First-principles data

SrCu3Ti4O12 (space group Im-3) by r2SCAN+U → heat of formation -2.58 eV/atom